Calculated properties

We ran HSE06 ΔSCF on a Si atom (bonded to 3 O at 1.63 to 1.66 Å and 1 Si at 2.42 Å; 0.0 Å from the defect's centre; at the interface) at a Si dangling bond (backed by two O and one Si) (charge +1; at the interface) in a stack of SiO2 on Si(001) (model 2) (remark: atoms' shifts narrowly missed their lab check; one small model of the interface; the defect has rebonded away from its first site; the frozen core made Si's shifts 12% too large in test molecules) and found that its Si 2p BE shift vs. the same atom without the defect is 1.03 eV.